First-principles data

## barium lead tin oxide (BaPbSn2O6) (P4/mmm), +1.2% shear strain between [100] and [001]
HSE06@PBE results
calculated lowest direct bandgap: 3.591 eV

## TaMo intermetallic (Cmmm), +3.6% shear strain between [100] and [010]
GGA-PBE results
remark: without LO-TO splitting
top zone-centre optical mode: 215 cm^-1

## α-titanium (P63/mmc), +1.5% uniaxial strain along [11-20]
GGA-PBE results
density of states within about 0.2 eV of the Fermi energy: 1.059 states/eV per atom
Fermi-surface average of vF: 2.777 10⁵ m/s

## Mg2PdZn (P4/mmm), -3% uniaxial strain along [110]
DFT-LDA results
density of states within about 0.2 eV of the Fermi energy: 0.322 states/eV per atom
tension-positive uniaxial stress: -2.056 GPa

## niobium titanium nitride (NbTiN2) (P4/mmm)
MACE-MPA-0 (machine-learned potential) results
formation energy per atom: -1.3 eV atom⁻¹

## Ga7As6Sb (I-4m2), +1.6% biaxial strain in the (001) plane
GFN1-xTB (tight binding) results
volume: 25 Å3/atom

## NaPb3 (Pm-3m)
GGA-PBE results
remark: doubtful
Fermi-surface average of vF: 5.768 10⁵ m/s

## ruthenium cobalt nickel silicide (RuCo2NiSi8) (P4/mmm), at 6 GPa
GGA-PBEsol results
relative volume change: -3.001 %